r2SCAN with semicore states predicts that a Ga atom (bonded to 4 O at 1.82 to 1.88 Å) (the lower in coupling of 2 such) in low-density non-crystalline InGaZnO4 (mass density 5.24 g/cm³) (pristine, quenched model 3) (remark: such values missed their lab check; a learned potential made the glass) has a ⁷¹Ga quadrupolar coupling constant C_Q of 15.3 MHz.
HSE06 on r2SCAN geometries predicts that a Ga atom (bonded to 5 O; 3.58 Å from the defect) at an O vacancy holding one H (charge -1; as H on metal; the missing O was bonded to 3 Ga; nearest metals Ga at 1.6 Å, Ga at 1.8 Å, Ga at 2.1 Å, Ga at 3.4 Å and Ga at 3.4 Å) in a-Ga-Zn-O (cation ratio Ga:Zn = 5:1) (remark: such values missed their lab check; a learned potential made the glass; metals trap two of the electrons, and in HSE06 such forms are almost never as stable as charge +1) has a ⁷¹Ga quadrupolar coupling constant C_Q of -14.4 MHz.
HSE06 on r2SCAN geometries gives a Ga atom (bonded to 4 O; 2.36 Å from the defect) at interstitial H (charge +1; as a hydroxyl; nearest metals Ga at 2.4 Å, Zn at 2.6 Å, Zn at 2.7 Å, Zn at 2.8 Å and Ga at 3.2 Å) in amorphous In-Ga-Zn oxide (In:Ga:Zn = 1:3:6) (remark: such values missed their lab check; a learned potential made the glass) a ⁷¹Ga quadrupolar coupling constant C_Q of 12.7 MHz.
r2SCAN with semicore states gives a Ga atom (bonded to 5 O at 1.90 to 1.98 Å) in amorphous Ga2O3 (defect-free, quenched sample 4) (remark: such values missed their lab check; a learned potential made the glass) a ⁷¹Ga quadrupolar coupling constant C_Q of 33.8 MHz.